DFT results

Formula  Symmetry  Theory  Remark  Mean Fermi velocity ⟨vF⟩ [10⁵ m/s]
CoFe  Pm-3m  PBE  doubtful  3.476